the intermediate in the aqueous cleavage of the Zn-O bond of Zn(OH)(H2O)2-OIn(OH)2(H2O) (a cluster model of an oxide of In, Ga, Zn or Sn, such as IGZO or ITO) by HF2⁻ (3 further explicit waters, etchant at 1 mol/L, a path on which the metal first binds the new group; at this point: with the bond whole and a new group other than water on the metal) was studied in ωB97M-V/SMD//B3LYP-D4, where its Zn-O Wiberg bond order (bond to the leaving group) equals 0.15, its intrinsic atomic orbital charge on the central Zn equals 1.57 e, its intrinsic atomic orbital charge on the leaving O equals -1.04 e and its Zn-F Wiberg bond order (new bond) equals 0.18.